Calculated properties

| formula | symmetry | case | theory | remark | result |
|---|---|---|---|---|---|
| amorphous In-Zn oxide (In:Zn = 1:5) | - | Zn atom (bonded to 5 O; to 4 O without the defect; 3.31 Å from the defect) at interstitial H (charge -1; as a hydroxyl; nearest metals Zn at 2.5 Å, Zn at 2.6 Å, Zn at 2.6 Å, Zn at 2.7 Å and In at 2.7 Å) | r2SCAN | such values missed their lab check; a learned potential made the glass; it may ionize in a larger cell; metals trap two of the electrons, and in HSE06 such forms are almost never as stable as charge +1; includes a lasting rearrangement of the glass | ⁶⁷Zn NMR quadrupolar coupling parameter C_Q -18.0 MHz; EFG asymmetry parameter η 0.42 |
| monoclinic ZrO2 | P21/c | N on O's site next to Ti on Zr's site, charge +2, spin 1/2, on the O site with 3 Zr at a mean 2.09 Å, about C1 symmetry, nucleus: O with 1 Ti at 1.94 Å and 2 Zr at 2.14 to 2.23 Å, 2.47 Å from the atom with the most spin | HSE06 | - | l = 1 component of the spin population in the atom's PAW sphere 0.045 electrons |
| ZrBr2* + H* → ZrBr* + HBr* on Al-terminated D0₂₃-ZrAl3(110) | - | - | harmonic transition-state theory on rev-vdW-DF2 | this method missed its lab check on barriers | 200 °C forward rate constant per site at unit coverages, log10(k/s⁻¹) -8.3; 300 °C forward rate constant per site at unit coverages, log10(k/s⁻¹) -4.5; 400 °C forward rate constant per site at unit coverages, log10(k/s⁻¹) -1.9; log10 of the reverse rate constant in s⁻¹ at 300 °C, per site at unit coverages 12.3 |
| initially clean Cu2O(111) with 4.8 adsorbed HCl molecules per nm² | - | reaction HCl(g) → HCl(surface, split or whole), 1.24 nm² cell | HSE06//r2SCAN+rVV10 | not checked against measurements; a rebuilt layer, which a real surface needn't reach | mean reaction energy between zero coverage and this coverage -1.62 eV; mean energy of reaction for raising the coverage from 2.4 per nm² to this value -1.14 eV |
| polar orthorhombic (Pca21) Hf0.75Zr0.25O2 with Al on 6.25% of the cation sites and compensating vacancies on 1.56% of the O sites | - | stress-free, one quasi-random Hf23Zr7Al2O63 cell | HSE06 | not checked against measurements | calculated E_gap (counting any defect levels) 5.31 eV |
| As2Se3 | C2/m | interstitial Ta | DD-RSH-CAM | the guest may have taken a host atom's site | r_min(Ta–Se), charge state q = +5 2.51 Å |
| Ta_4 adsorbed on pristine rutile TiO2(110) | - | unreacted with the surface | HSE06+D3(BJ)//r2SCAN+rVV10 | the same calculation in r2SCAN+rVV10 missed its lab check; rests on an intact structure that is metastable against reacting with the surface; the program warned about an electronic state; depends on the slab's thickness | energy change on going from the flat-lying to the heaped or upright form 2.28 eV |
| Pt2Si | I4/mmm, no. 139 | O–vacancy defect pair (O(i)–V(Si)), in a hole beside the vacant site | PBEsol + defect scattering theory | not checked against measurements | isotropic average of the dilute-limit defect resistivity per at.% 24.3 μΩ cm per at.% |
| amorphous Na2Si2O5 | - | reaction Na-O + HF → Na-F + H-O of one molecule with one Na-O bond, at one 2.55 Å bond picked for a low transition state, with the attacked Na bonded to 5 O, and the leaving O to 1 Si and 3 Na at angles of 84°, 89° and 161° to the bond | r2SCAN+rVV10 | a learned potential made the glass; other bonds change too; the molecule falls apart with no barrier; the attacked bond doesn't fully break | change in zero-point energy on reaction (from the free molecule and the empty glass) 0.09 eV |
| gas-phase oxidative addition of HI to IrCl(CO)2 to form IrHClI(CO)2 | - | - | PBE0-D3(BJ)//ωB97X-D3(BJ) | the same calculation in ωB97M-V missed its lab check on transition metals' reaction enthalpies | heat of reaction ΔH at 298 K -126.3 kJ/mol |
| one additional Co atom in an sp²-bonded amorphous BN network | - | charge 0, mean over cells' lowest sites | r2SCAN+rVV10 on r2SCAN geometries | not checked against measurements; the glass is a bond-switching model; the glass settled further in some cells; charge or spin leaves the guest in some cells; an electronic state is unsure | solution energy referenced to bulk Co 1.54 eV; E_sol (ref. free Co atom) -3.35 eV |
| W5Si3 | I4/mcm, no. 140 | O at a vacancy of W near W on Si's site, replacing one 8h Si atom | PBEsol + defect scattering theory | not checked against measurements; spin-orbit coupling would change it | isotropic average of the dilute-limit defect resistivity per at.% 92.8 μΩ cm per at.% |
| rearranged amorphous Si3N4 with NH2 and NH groups | - | one impact of a neutral 25 eV H atom, incident along the normal, on a line that passes 1.12 Å from N 4.2 Å below the top and 0.41 Å from Si 5.2 Å below the top, slab at 0 K, depths below the host's highest atom, negative above it | r2SCAN molecular dynamics | one trajectory, not a mean; a learned potential made the glass | distance from the projectile to the nearest atom at 0.1 fs 2.87 Å; distance from the projectile to the nearest atom at 1 fs 2.49 Å; distance from the projectile to the nearest atom at 2 fs 2.22 Å; distance from the projectile to the nearest atom at 2.9 fs 2.12 Å; distance from the projectile to the nearest atom at 3.8 fs 2.20 Å; distance from the projectile to the nearest atom at 4.7 fs 2.24 Å |
| a 6-atom Mo cluster on bare hexagonal La2O3(0001) | - | lowest form found, unreacted with the surface | rev-vdW-DF2 | the same calculation in r2SCAN+rVV10 missed its lab check | Eb = [n E_adatom/slab − E_cluster/slab − (n − 1) E_slab]/n 3.29 eV; detachment energy of one atom to an isolated adatom 4.42 eV; formation energy per atom relative to the bulk metal 2.29 eV; Eb = (E_slab + n E_atom − E_cluster/slab)/n 4.47 eV; reaction energy for dissociation into adsorbed fragments of 4 and 2 atoms 3.63 eV; reaction energy for dissociation into adsorbed fragments of 3 and 3 atoms 4.09 eV |
| clean Pd(111) surface after uptake of 3.8 O atoms/nm² | - | 0.79 nm² cell | r2SCAN+rVV10 | its electronic state is in doubt; r2SCAN+rVV10's magnetism here may be an artefact | broken backbonds per supercell 0 |
| a shorted capacitor of wurtzite Al0.86B0.14N (0001) between V-ended VN(111) electrodes | - | 8 cation planes thick, ordered alloy with zigzag chains of the rarer cation, rock-salt VN strained to fit the film, single domain, at the interface that the polarization points away from | r2SCAN+rVV10 | not checked against measurements; an interface reacted | interlayer spacing between the last cation layer of the film and the first electrode layer 2.49 Å; first-layer buckling of the electrode 0.27 Å; net charge of the nearer electrode half by Bader partitioning, normalised to interface area 5.37 e/nm²; avg. Bader charge, outermost film N -2.24 e; height of the film's outermost N atom relative to its last cation plane 0.99 Å |
| V_O with added F near the a-HfO2/a-Al2O3 interface | - | 1.9 Å into the amorphous Al2O3 from interface 1 | HSE06 | one site in one model; a lower structure may be missing; not checked against measurements | binding energy of F relative to interstitial F at 5.5 Å into the amorphous Al2O3, positive for bound, EF at the a-HfO2 VBM 2.22 eV; F binding energy relative to interstitial F 5.5 Å into a-Al2O3, positive if bound, EF at midgap of a-HfO2 2.22 eV |
| O diffusion along the Σ3 (111)[1-10] symmetric tilt grain boundary in fcc Ir | - | - | RPBE | the same calculation in r2SCAN missed its lab check | segregation energy relative to the most stable site in bulk Ir (negative = favourable) -0.15 eV |
| F segregated to the coincidence interface between Cu(111) and Ti(0001) | - | most stable interstitial site, one solute atom per 0.66 nm², matched at 4:3 surface cells, rotated by 30°, Ti strained by -0.6% and -0.6% | r2SCAN | not checked against measurements; an idealized interface, with no sites tried inside the Ti | segregation energy relative to a substitutional site in bulk Cu (negative = favorable segregation) -2.42 eV |
| gas-phase conversion of Ta(N(CH3)2)5 to Ta(N(CH3)2)4(SiH3) by Si2H6 with elimination of SiH3N(CH3)2 | - | - | r2SCAN-D4//ωB97X-D3(BJ) | not checked against measurements | enthalpic barrier at 298 K from infinitely separated reactants along the singlet reaction path 98.9 kJ/mol |
| the gas-phase oxidative addition IrCl(CO)3 + CH4 → IrH(CH3)Cl(CO)3 | - | - | ωB97X-D3(BJ) | - | entropy of activation at 298 K and 1 bar (singlet pathway, from separated reactants) -130.2 J/(mol K); ΔZPE‡ (singlet, relative to separated reactants) -2.7 kJ/mol |
| OH-terminated amorphous SiO2 (4.1 OH nm⁻²) | - | reaction O-H* + O-SnI3* → (O)2SnI2* + HI (later ligand exchange; following O-H* + SnI4 → O-SnI3* + HI; the grafted Sn is bonded to one O of the surface), 1.45 nm² cell | transition-state theory on rev-vdW-DF2//r2SCAN+rVV10 | r2SCAN+rVV10 missed its lab check on barriers; one patch of a glass that a learned potential made | barrier-crossing rate constant at 100 °C expressed as log10(k/s⁻¹) -5.0; barrier-crossing rate constant at 200 °C expressed as log10(k/s⁻¹) -1.3; barrier-crossing rate constant at 300 °C expressed as log10(k/s⁻¹) 1.2; barrier-crossing rate constant at 400 °C expressed as log10(k/s⁻¹) 2.9 |
| Si-H bond oxidation by HO2⁻ in water (Si cluster model SiH(SiH3)2-H) | - | 2 further explicit waters, etchant at 1 mol/L, multistep oxidation | ωB97M-V/SMD//B3LYP-D4 | this method missed its lab check; the change with temperature is unreliable; probably too high, as this functional overestimates saddles with a long O-O bond | overall free-energy barrier ΔG‡ (80 °C, largest climb from the reactants or any earlier minimum) 97.2 kJ/mol; log10 of the pseudo-first-order Eyring rate constant per bond in s⁻¹ at 80 °C and 1 mol/L etchant -1.5 |
| monoclinic HfO2 | P21/c | Sr on Hf's site next to Zr on Hf's site, charge -2, atom: Sr with 7 O at 2.27 to 2.46 Å, part of the defect | r2SCAN | - | ground-state Bader charge of Sr 1.57 e |
| HI adsorbed on Ru(0001) precovered with 1.9 chd per nm² | - | 1.59 nm² cell, chd: 1,3-cyclohexadiene | rev-vdW-DF2 | - | q_Bader(ads) -0.04 e; ΔΦ (after minus before adsorption) -0.07 eV; maximum harmonic vibrational wavenumber of the adsorbate 1311 1/cm |
| aqueous cleavage of the Si-O bond of Si(OH)3-OB(OH)3⁻ (a cluster model of borosilicate glass) by HF with HCl | - | 3 further explicit waters, etchant at 1 mol/L, its parts already together, associative path | r2SCAN-D4/SMD//B3LYP-D4 | this method missed its lab check | overall free-energy barrier ΔG‡ (25 °C, largest climb from the reactants or any earlier minimum) 45.0 kJ/mol; log10 of the per-bond transition state theory rate in s⁻¹ at 25 °C with 1 M preformed etchant complex 4.9 |
| ZrSiO4 | I41/amd, no. 141 | Y replacing Zr (YZr), net spin 1 μB at charge 0 and 0 μB at charge -1 | HISS | such values missed their lab check | vertical photoluminescence energy for electron capture at charge 0 4.90 eV; optical ionization energy (vertical) for hole detrapping from charge 0 2.52 eV |
| clean Rh(111) surface | - | surface Rh atom (bonded to 9 Rh, and to Cl of the adsorbate; level with the adsorbate-free surface's top heavy atom; one of 4 alike) beside intact adsorbed WCl5, coverage 1.01 per nm² | r2SCAN ΔSCF on r2SCAN+rVV10 geometries | its lab check passed, but had no case like this; includes a rearrangement of the slab; may be in another magnetic state; at best metastable, as a reacted form is lower | Rh 3d5/2 binding energy (referenced to the Fermi level, calibrated to one measured line) 306.64 eV; Rh 3d5/2 binding energy shift relative to the substrate peak -0.58 eV; initial-state component of the Rh 3d5/2 binding energy shift with respect to the substrate line -0.45 eV; final-state contribution to the Rh 3d5/2 core-level shift relative to the substrate peak -0.13 eV |
| amorphous Ga-Zn mixed oxide with a molar Ga-to-Zn ratio of 5:1 | - | Ga atom (bonded to 4 O; 2.09 Å from the defect) at an O vacancy with one H 4.0 Å away (charge +1; as H on metal; the missing O was bonded to 3 Ga; the metals nearest to the vacant site are Ga at 1.7 Å, Ga at 2.1 Å, Ga at 2.4 Å, Ga at 3.0 Å and Ga at 3.4 Å) | LAK on r2SCAN geometries | such values missed their lab check; a learned potential made the glass; includes a lasting rearrangement of the glass | C_Q (e²qQ/h) of ⁷¹Ga 17.1 MHz |
| amorphous In-Zn oxide (In:Zn = 1:3) | - | Zn atom (bonded to 4 O; 3.70 Å from the defect) at interstitial H (charge +1; as a hydroxyl; nearest metals Zn at 2.3 Å, In at 2.5 Å, In at 2.5 Å, In at 2.7 Å and In at 2.8 Å) | LAK on r2SCAN geometries | such values missed their lab check; a learned potential made the glass | ⁶⁷Zn NMR quadrupolar coupling parameter C_Q 36.6 MHz |
| Si-O bond cleavage in Si(OH)2F-OH by H2F3⁻ in aqueous solution | - | 3 further explicit waters, etchant at 1 mol/L, associative path | DLPNO-CCSD(T)/CBS//B3LYP-D4 plus ωB97M-V/SMD solvation | this method missed its lab check | overall free-energy barrier ΔG‡ (25 °C, largest climb from the reactants or any earlier minimum) 34.4 kJ/mol; log10 of the pseudo-first-order Eyring rate constant per bond in s⁻¹ at 25 °C and 1 mol/L etchant 6.8 |
| amorphous mixed oxide of indium, gallium and zinc in the atomic proportions 2:3:1 | - | Ga atom (bonded to 4 O at 1.82 to 1.89 Å), defect-free, quenched sample 6 | r2SCAN | such values missed their lab check; a learned potential made the glass | C_Q (e²qQ/h) of ⁷¹Ga 8.8 MHz; EFG asymmetry parameter η 0.82 |